Computed values

* clean silicon (001) surface with a 2×1 reconstruction, reaction GeH4(g) → GeH3* + H* (dissociative adsorption) at the two atoms of one dimer (bare Ge and bare Ge), lateral cell area of 2.36 nm²: r2SCAN+rVV10 formed Ge-Ge bond length in the final state (FS) 2.41 Å, H–Ge distance for the bond formed in the reaction, in the product 1.54 Å